First-principles data

Formula, Symmetry, System, Method, Result, experiment
aluminum tantalum oxide AlTaO4, "C2/m, No. 12", -, r2SCAN meta-GGA, depth of the self-trapped hole's level 2.07 eV; hole self-trapping energy 0.709 eV, -
Ru-Ga compound RuGa2, "Fddd, No. 70", -, "HSE06 with spin-orbit coupling where it matters, averaged at 300 K, over all directions", mean hole mass in HSE06 0.19 mₑ, -
CoNi12Ge3, P4/mmm, "ion: Ni, by: vacancy, directions: 1", a learned potential (on structures that it relaxed and DFT didn't), "migration barrier for Ni by vacancies along the easiest path, by a learned potential 1.06 eV", -
H-type La2Si2O7, "P-1, No. 2", -, r2SCAN meta-GGA, elongation of the equilibrium shape 1.097; flatness of the equilibrium shape 1.02; share of the equilibrium shape on its main form of face 32 %; mean surface energy of the equilibrium shape 0.81 J/m²; formation energy of a 5 nm particle -3.394 eV per atom; sphericity of the equilibrium shape 0.83, -
magnesium molybdenum oxide MgMo2O7, "P21/c, No. 14", C in an interstitial position (C_{i}), r2SCAN meta-GGA, binding energy of one added C atom -2.34 eV; volume that one added C atom takes up 10.2 Å³; change of the cell's net moment with one C atom added 0.00 μB, -
Ag4TeSe5, "I4/m, No. 87", (231) surface, r2SCAN meta-GGA, work function 5.19 eV, -
hexagonal Pd2Ge, "P-62m, No. 189", (11-21) surface, RPBE, adsorption energy of H by RPBE -0.318 eV; adsorption energy of CO by RPBE -1.12 eV; adsorption energy of H less that of CO by RPBE 0.81 eV, -
AuCd-type MoIr, -, -, r2SCAN meta-GGA, energy of the cheapest swap of two unlike atoms 1.27 eV, -
Sr-Ni-Zn compound Sr3NiZn2, "Pnma, No. 62", (101) surface, the study of adsorption in BEEF-vdW (on RPBE's structures), spread of the adsorption energy of H over BEEF-vdW's ensemble 0.17 eV; spread of the adsorption energy of S over BEEF-vdW's ensemble 0.31 eV; spread of the adsorption energy of H less that of S over BEEF-vdW's ensemble 0.19 eV, -
β-CaAlF5, -, -, HSE06 hybrid DFT, calculated least direct gap 9.65 eV, -
ZrSi2O6, C2/c, start: r²SCAN, GW (G0W0 from r2SCAN), calculated band gap 8.29 eV, -
sodium niobium nitride NaNbN2, "R-3m, No. 166", -, r2SCAN meta-GGA, electronic permittivity by r2SCAN 9.21, -
lithium manganese nitride Li2MnN2, "Ibam, No. 72", -, r2SCAN meta-GGA, mean surface energy of the equilibrium shape 0.92 J/m²; share of the equilibrium shape on its main form of face 47 %; flatness of the equilibrium shape 1.15; elongation of the equilibrium shape 1.6; sphericity of the equilibrium shape 0.88; formation energy of a 5 nm particle -0.560 eV per atom, -
La-Mg-Rh compound La3Mg4Rh4, "Immm, No. 71", -, r2SCAN meta-GGA, volume 21.6 Å³ per atom, -
BiAlTeO6, "P-31c, No. 163", -, HSE06 hybrid DFT, volume 12.4 Å³ per atom, -
V-Ni-Al compound VNi15Al4, "P4/m, No. 83", -, r2SCAN meta-GGA, bulk modulus 211 GPa, -
chalcopyrite AgInS2, "I-42d, No. 122", element: H, HSE06+D3, mean binding energy of H in the voids -0.27 eV; swelling on filling with H 12.5 %; calculated band gap once filled with H 2.53 eV, -
Fe-Zn compound FeZn2, "Cmcm, No. 63", -, r2SCAN meta-GGA, energy of formation -0.02 eV per atom, -
ZrGa2, Cmmm, (010) surface, r2SCAN meta-GGA, adsorption energy of whole H2O in r2SCAN -0.79 eV, -
As2Se2S, "Pnma, No. 62", -, HSE06 hybrid DFT, calculated band gap 1.05 eV, "As2Se2S (amorphous): optical gap = 1.62 eV (298 K, glass; edge at 15% transmission, 0.178 cm thick (absorption about 8 cm-1), optical transmission)"
tantalum ruthenium phosphide TaRuP, "Pnma, No. 62", -, r2SCAN+rVV10, density 12.50 g/cm³; energy above competing phases -63 meV/atom; cohesive energy 7.06 eV/atom; states at Fermi level 0.20 per eV per atom, -
Rh4SnSb, Pmc21, -, r2SCAN meta-GGA, density 11.35 g/cm³; energy above competing phases 10 meV/atom; cohesive energy 4.93 eV/atom; states at Fermi level 0.80 per eV per atom, -
Ba2MgAsP, "Cmc21, No. 36", -, "HSE06 with spin-orbit coupling where it matters, at 300 K", density-of-states mass of the holes in HSE06 0.74 mₑ, -
chromium tantalum oxide CrTaO4, "I41md, No. 109", neutral Ta-site vacancy (V_{Ta}), r2SCAN meta-GGA, change of the net moment by a vacancy 0.96 μB, -
strontium zirconium nitride Sr2ZrN2, "P-3m1, No. 164", -, vdW-DF-cx, net moment 0.00 μB per atom, -
Lu-Cu-Sn compound Lu2Cu2Sn, "P4/mbm, No. 127", (221) surface, r2SCAN meta-GGA, work function 3.56 eV, -
Ca3YPt4, I4/mmm, (101) surface, r2SCAN meta-GGA, work function 2.72 eV, -
yttrium iridium oxide Y3IrO6, "R-3, No. 148", Cd in an interstitial position (Cd_{i}), "r2SCAN, against HSE06's band edges", "defect's donor level, below the conduction-band bottom 2.82 eV; defect's acceptor level, above the valence-band top 1.03 eV; defect's deepest level, from the nearer band edge 1.29 eV", -
antiperovskite Sr3SnO, -, -, RPBE, adsorption energy of N by RPBE 0.47 eV, -
Pr-Cu-Al compound PrCu2Al, "Cmcm, No. 63", -, r2SCAN meta-GGA, volume 19.3 Å³ per atom, -
tantalum cobalt boride TaCoB, "Pmmn, No. 59", -, r2SCAN meta-GGA, shear modulus 182 GPa; Young's modulus 449 GPa, -
Li-Sc-Cu-Al compound LiScCuAl, "F-43m, No. 216", -, r2SCAN meta-GGA, shear modulus 70 GPa; Young's modulus 165 GPa, -